Calculated properties

Task: estimate the HSE06 result for tetragonal CdPb$_{4}$Te$_{5}$ (I4/mmm).
Answer: electron effective mass 0.17 electron masses